Computed values

Formula  Space group  Theory  avg. Bader vol. (Ta) [Å^3]  avg. Bader vol. (Nb) [Å^3]  avg. Bader vol. (O) [Å^3]  avg. Bader vol. (F) [Å^3]
TaNb₂O₇F  Cmmm  DFT-r2SCAN  9.0  8.7  13.4  12.9